monoclinic In₂SnSe₃ (space group P2₁/m, No. 11) by rev-vdW-DF2 → avg. NN distance at the Sn site (6 neighbors) 3.025 Å
monoclinic HfSn₂S₆ (space group C2/m, No. 12) by r²SCAN+D3(BJ) → avg. NN distance at the Sn site (6 neighbors) 2.567 Å